Computed values

An In atom (bonded to 5 O; 3.93 Å from the defect) at interstitial H (charge +1; as a hydroxyl; nearest metals Ga at 2.5 Å, Ga at 2.5 Å, Zn at 2.9 Å, In at 3.0 Å and In at 3.9 Å) in amorphous In-Ga-Zn oxide (In:Ga:Zn = 1:2:1) was studied in r²SCAN (remark: not checked against measurements; a learned potential made the glass; without the cell's charged background, about 0.2 eV higher per unit of positive charge; with the core hole its sign may differ), where its initial-state ΔBE(In 1s) vs. the In mean in the defect-free film equals 0.23 eV and its initial-state indium 1s core-electron binding energy minus that of the same atom without the defect equals -0.02 eV.
Within r²SCAN, an In atom (bonded to 5 O; 2.60 Å from the defect) at two interstitial H from a split H2 (charge 0; as one H on metal and a hydroxyl; the metals nearest to either H are Zn at 1.6 Å, Zn at 2.5 Å, In at 2.6 Å, In at 2.6 Å and In at 2.8 Å) in amorphous In-Ga-Zn oxide (In:Ga:Zn = 1:1:2) (remark: not checked against measurements; a learned potential made the glass; with the core hole its sign may differ) is found to have an initial-state ΔBE(In 1s) vs. the In mean in the defect-free film of 0.12 eV and an initial-state indium 1s core-electron binding energy minus that of the same atom without the defect of 0.37 eV.
Within r²SCAN, an In atom (bonded to 4 O and 1 H; to 4 O without the defect; 1.85 Å from the defect) at an O vacancy with one H 2.4 Å away (charge -1; as H on metal; the missing O was bonded to 2 Ga and 1 Zn; the metals nearest to the vacant site are Zn at 1.4 Å, Ga at 1.4 Å, Ga at 2.0 Å, Zn at 3.4 Å and Zn at 3.7 Å) in amorphous InGaZnO4 (cooled at 3 K/ps) (remark: not checked against measurements; a learned potential made the glass; it may ionize in a larger cell; metals trap two of the electrons, and in HSE06 such forms are almost never as stable as charge +1; without the cell's charged background, about 0.2 eV higher per unit of positive charge; with the core hole its sign may differ) is found to have an initial-state ΔBE(In 1s) vs. the In mean in the defect-free film of 0.14 eV and an initial-state indium 1s core-electron binding energy minus that of the same atom without the defect of -0.47 eV.
Within r²SCAN, an In atom (bonded to 5 O; 3.36 Å from the defect) at interstitial H (charge -1; as a hydroxyl; nearest metals Zn at 2.5 Å, In at 2.7 Å, In at 2.8 Å, In at 3.0 Å and Zn at 3.1 Å) in amorphous oxide with a metal composition of In:Ga:Zn = 2:1:2 (remark: not checked against measurements; a learned potential made the glass; metals trap two of the electrons, and in HSE06 such forms are almost never as stable as charge +1; includes a lasting rearrangement of the glass; without the cell's charged background, about 0.2 eV higher per unit of positive charge; with the core hole its sign may differ) is found to have an initial-state ΔBE(In 1s) vs. the In mean in the defect-free film of -0.17 eV and an initial-state indium 1s core-electron binding energy minus that of the same atom without the defect of 0.05 eV.
An In atom (bonded to 6 O; 2.78 Å from the defect) at an O vacancy (charge +2; the missing O was bonded to 4 In; nearest metals In at 2.2 Å, In at 2.6 Å, In at 2.7 Å, In at 2.8 Å and In at 3.6 Å) in amorphous-phase In2O3 was studied in r²SCAN (remark: not checked against measurements; a learned potential made the glass; includes a lasting rearrangement of the glass; without the cell's charged background, about 0.2 eV higher per unit of positive charge; with the core hole its sign may differ), where its initial-state ΔBE(In 1s) vs. the In mean in the defect-free film equals 0.26 eV and its initial-state indium 1s core-electron binding energy minus that of the same atom without the defect equals 0.08 eV.
Within r²SCAN, an In atom (bonded to 5 O; 3.87 Å from the defect) at an O vacancy with one H 2.8 Å away (charge -1; as H on metal; the missing O was bonded to 3 In and 1 Ga; the metals nearest to the vacant site are Ga at 1.4 Å, In at 2.0 Å, In at 2.5 Å, In at 3.6 Å and Ga at 3.9 Å) in amorphous oxide with a metal composition of In:Ga:Zn = 3:1:1 (remark: not checked against measurements; a learned potential made the glass; metals trap two of the electrons, and in HSE06 such forms are almost never as stable as charge +1; without the cell's charged background, about 0.2 eV higher per unit of positive charge; with the core hole its sign may differ) is found to have an initial-state ΔBE(In 1s) vs. the In mean in the defect-free film of -0.12 eV and an initial-state indium 1s core-electron binding energy minus that of the same atom without the defect of 0.00 eV.
An In atom (bonded to 5 O; 3.65 Å from the defect) at an O vacancy holding two H (charge 0; as two H on metals; the missing O was bonded to 1 In and 2 Ga; nearest metals Ga at 2.0 Å, Ga at 2.2 Å, In at 2.3 Å, Ga at 2.8 Å and Ga at 3.5 Å) in amorphous In-Ga oxide (In:Ga = 1:2) was studied in r²SCAN (remark: not checked against measurements; a learned potential made the glass; with the core hole its sign may differ), where its initial-state ΔBE(In 1s) vs. the In mean in the defect-free film equals -0.16 eV and its initial-state indium 1s core-electron binding energy minus that of the same atom without the defect equals 0.11 eV.
An In atom (bonded to 5 O; 2.99 Å from the defect) at an O vacancy holding two H (charge +2; as one H on metal and a hydroxyl; the missing O was bonded to 2 In and 2 Ga; nearest metals Ga at 2.0 Å, In at 2.3 Å, Ga at 2.3 Å, In at 3.0 Å and In at 3.3 Å) in indium gallium oxide (amorphous, 1 In per 1 Ga) was studied in r²SCAN (remark: not checked against measurements; a learned potential made the glass; without the cell's charged background, about 0.2 eV higher per unit of positive charge; with the core hole its sign may differ), where its initial-state ΔBE(In 1s) vs. the In mean in the defect-free film equals -0.23 eV and its initial-state indium 1s core-electron binding energy minus that of the same atom without the defect equals -0.13 eV.
Within r²SCAN, an In atom (bonded to 5 O; to 6 O without the defect; 3.79 Å from the defect) at an O vacancy holding two H (charge 0; as two H on metals; the missing O was bonded to 2 In and 2 Ga; nearest metals Ga at 1.6 Å, Ga at 1.9 Å, In at 2.9 Å, In at 3.4 Å and In at 3.5 Å) in amorphous oxide with a metal composition of In:Ga:Zn = 3:2:1 (remark: not checked against measurements; a learned potential made the glass; includes a lasting rearrangement of the glass; with the core hole its sign may differ) is found to have an initial-state ΔBE(In 1s) vs. the In mean in the defect-free film of 0.05 eV and an initial-state indium 1s core-electron binding energy minus that of the same atom without the defect of 0.08 eV.
Within r²SCAN, an In atom (bonded to 5 O; 2.28 Å from the defect) at an O vacancy (charge +2; the missing O was bonded to 4 In and 1 Zn; nearest metals In at 2.3 Å, In at 2.3 Å, Zn at 2.4 Å, In at 2.4 Å and In at 2.5 Å) in indium zinc oxide (amorphous, 2 In per 1 Zn) (remark: not checked against measurements; a learned potential made the glass; without the cell's charged background, about 0.2 eV higher per unit of positive charge; with the core hole its sign may differ) is found to have an initial-state ΔBE(In 1s) vs. the In mean in the defect-free film of 0.36 eV and an initial-state indium 1s core-electron binding energy minus that of the same atom without the defect of 0.33 eV.
Within r²SCAN, an In atom (bonded to 5 O; 3.00 Å from the defect) at interstitial H (charge +1; as a hydroxyl; nearest metals Zn at 2.4 Å, Zn at 2.4 Å, In at 2.6 Å, Ga at 2.7 Å and In at 2.9 Å) in amorphous oxide with a metal composition of In:Ga:Zn = 5:1:6 (remark: not checked against measurements; a learned potential made the glass; without the cell's charged background, about 0.2 eV higher per unit of positive charge; with the core hole its sign may differ) is found to have an initial-state ΔBE(In 1s) vs. the In mean in the defect-free film of 0.30 eV and an initial-state indium 1s core-electron binding energy minus that of the same atom without the defect of 0.10 eV.
Within r²SCAN, an In atom (with a share of the trapped electrons; neighbours O at 2.15, 2.16, 2.19 and 2.27 Å; nearest metal Ga at 2.65 Å; 1.77 Å from the defect) at an O vacancy holding one H (charge -1; as H on metal; the missing O was bonded to 1 In and 2 Ga; nearest metals Ga at 1.7 Å, In at 1.8 Å, Ga at 2.2 Å, Ga at 3.2 Å and Ga at 3.3 Å) in amorphous In-Ga oxide (In:Ga = 1:5) (remark: not checked against measurements; a learned potential made the glass; metals trap two of the electrons, and in HSE06 such forms are almost never as stable as charge +1; without the cell's charged background, about 0.2 eV higher per unit of positive charge; with the core hole its sign may differ) is found to have an initial-state ΔBE(In 1s) vs. the In mean in the defect-free film of 0.12 eV and an initial-state indium 1s core-electron binding energy minus that of the same atom without the defect of 0.06 eV.
An In atom (bonded to 5 O; to 6 O without the defect; 2.68 Å from the defect) at an O vacancy with one H 2.5 Å away (charge -1; as H on metal; the missing O was bonded to 3 In and 1 Zn; the metals nearest to the vacant site are In at 1.6 Å, In at 1.8 Å, Zn at 2.7 Å, In at 2.7 Å and In at 3.3 Å) in amorphous In-Ga-Zn oxide (In:Ga:Zn = 5:1:3) was studied in r²SCAN (remark: not checked against measurements; a learned potential made the glass; metals trap two of the electrons, and in HSE06 such forms are almost never as stable as charge +1; without the cell's charged background, about 0.2 eV higher per unit of positive charge; with the core hole its sign may differ), where its initial-state ΔBE(In 1s) vs. the In mean in the defect-free film equals -0.29 eV and its initial-state indium 1s core-electron binding energy minus that of the same atom without the defect equals 0.10 eV.
Within r²SCAN, an In atom (bonded to 5 O; 2.48 Å from the defect) at an O vacancy holding one H (charge -1; as H on metal; the missing O was bonded to 4 In; nearest metals In at 1.7 Å, In at 2.4 Å, In at 2.4 Å, In at 2.8 Å and Zn at 3.4 Å) in indium zinc oxide (amorphous, 5 In per 1 Zn) (remark: not checked against measurements; a learned potential made the glass; metals trap two of the electrons, and in HSE06 such forms are almost never as stable as charge +1; without the cell's charged background, about 0.2 eV higher per unit of positive charge; with the core hole its sign may differ) is found to have an initial-state ΔBE(In 1s) vs. the In mean in the defect-free film of -0.33 eV and an initial-state indium 1s core-electron binding energy minus that of the same atom without the defect of -0.15 eV.
Within r²SCAN, an In atom (bonded to 5 O; 3.82 Å from the defect) at an O vacancy (charge +2; the missing O was bonded to 3 Ga; nearest metals Ga at 1.7 Å, Ga at 2.3 Å, Ga at 2.3 Å, Ga at 3.4 Å and Ga at 3.6 Å) in amorphous oxide with a metal composition of In:Ga:Zn = 1:4:1 (remark: not checked against measurements; a learned potential made the glass; without the cell's charged background, about 0.2 eV higher per unit of positive charge; with the core hole its sign may differ) is found to have an initial-state ΔBE(In 1s) vs. the In mean in the defect-free film of 0.31 eV and an initial-state indium 1s core-electron binding energy minus that of the same atom without the defect of 0.27 eV.
An In atom (bonded to 5 O; 2.59 Å from the defect) at an O vacancy holding one H (charge -1; as H on metal; the missing O was bonded to 2 In and 1 Ga; nearest metals In at 1.6 Å, Ga at 1.8 Å, In at 2.2 Å, In at 3.5 Å and In at 3.5 Å) in indium gallium oxide (amorphous, 2 In per 1 Ga) was studied in r²SCAN (remark: not checked against measurements; a learned potential made the glass; it may ionize in a larger cell; metals trap two of the electrons, and in HSE06 such forms are almost never as stable as charge +1; without the cell's charged background, about 0.2 eV higher per unit of positive charge; with the core hole its sign may differ), where its initial-state ΔBE(In 1s) vs. the In mean in the defect-free film equals 0.15 eV and its initial-state indium 1s core-electron binding energy minus that of the same atom without the defect equals 0.13 eV.
An In atom (bonded to 5 O; 3.99 Å from the defect) at two interstitial H from a split H2 (charge 0; as one H on metal and a hydroxyl; the metals nearest to either H are In at 1.8 Å, In at 2.6 Å, In at 2.6 Å, In at 2.6 Å and In at 2.7 Å) in amorphous oxide with a metal composition of In:Ga:Zn = 4:1:1 was studied in r²SCAN (remark: not checked against measurements; a learned potential made the glass; with the core hole its sign may differ), where its initial-state ΔBE(In 1s) vs. the In mean in the defect-free film equals -0.43 eV and its initial-state indium 1s core-electron binding energy minus that of the same atom without the defect equals -0.03 eV.
Within r²SCAN, an In atom (bonded to 6 O; 3.75 Å from the defect) at interstitial H (charge -1; as H on metal; nearest metals Zn at 1.7 Å, In at 1.9 Å, In at 2.2 Å, In at 2.8 Å and In at 3.2 Å) in amorphous oxide with a metal composition of In:Ga:Zn = 3:1:2 (remark: not checked against measurements; a learned potential made the glass; usually not the lowest form at this charge; without the cell's charged background, about 0.2 eV higher per unit of positive charge; with the core hole its sign may differ) is found to have an initial-state ΔBE(In 1s) vs. the In mean in the defect-free film of 0.08 eV and an initial-state indium 1s core-electron binding energy minus that of the same atom without the defect of 0.01 eV.
Within r²SCAN, an In atom (bonded to 5 O and 1 H; to 6 O without the defect; 2.12 Å from the defect) at an O vacancy holding one H (charge -1; as H on metal; the missing O was bonded to 1 In and 3 Zn; nearest metals Zn at 2.0 Å, Zn at 2.2 Å, In at 2.2 Å, Zn at 2.4 Å and Zn at 3.2 Å) in amorphous oxide with a metal composition of In:Ga:Zn = 2:1:3 (remark: not checked against measurements; a learned potential made the glass; it may ionize in a larger cell; metals trap two of the electrons, and in HSE06 such forms are almost never as stable as charge +1; without the cell's charged background, about 0.2 eV higher per unit of positive charge; with the core hole its sign may differ) is found to have an initial-state ΔBE(In 1s) vs. the In mean in the defect-free film of 0.55 eV and an initial-state indium 1s core-electron binding energy minus that of the same atom without the defect of 0.47 eV.
Within r²SCAN, an In atom (bonded to 6 O; 3.58 Å from the defect) at an O vacancy (charge 0; the missing O was bonded to 1 In and 2 Ga; nearest metals In at 1.6 Å, Ga at 1.8 Å, Ga at 2.1 Å, In at 2.9 Å and In at 3.6 Å) in amorphous In-Ga-Zn oxide (In:Ga:Zn = 2:3:1) (remark: not checked against measurements; a learned potential made the glass; with the core hole its sign may differ) is found to have an initial-state ΔBE(In 1s) vs. the In mean in the defect-free film of 0.19 eV and an initial-state indium 1s core-electron binding energy minus that of the same atom without the defect of -0.07 eV.
Within r²SCAN, an In atom (bonded to 5 O; 3.85 Å from the defect) at an O vacancy holding one H (charge -1; as H on metal; the missing O was bonded to 3 In and 1 Zn; nearest metals In at 1.6 Å, In at 2.0 Å, Zn at 2.3 Å, In at 2.7 Å and In at 3.6 Å) in indium zinc oxide (amorphous, 1 In per 3 Zn) (remark: not checked against measurements; a learned potential made the glass; it may ionize in a larger cell; metals trap two of the electrons, and in HSE06 such forms are almost never as stable as charge +1; without the cell's charged background, about 0.2 eV higher per unit of positive charge; with the core hole its sign may differ) is found to have an initial-state ΔBE(In 1s) vs. the In mean in the defect-free film of -0.21 eV and an initial-state indium 1s core-electron binding energy minus that of the same atom without the defect of -0.08 eV.
An In atom (bonded to 4 O; 3.43 Å from the defect) at an O vacancy (charge +2; the missing O was bonded to 2 In and 2 Zn; nearest metals Zn at 2.2 Å, In at 2.3 Å, In at 2.5 Å, Zn at 2.5 Å and In at 3.4 Å) in amorphous oxide with a metal composition of In:Ga:Zn = 10:1:1 was studied in r²SCAN (remark: not checked against measurements; a learned potential made the glass; without the cell's charged background, about 0.2 eV higher per unit of positive charge; with the core hole its sign may differ), where its initial-state ΔBE(In 1s) vs. the In mean in the defect-free film equals 0.47 eV and its initial-state indium 1s core-electron binding energy minus that of the same atom without the defect equals 0.05 eV.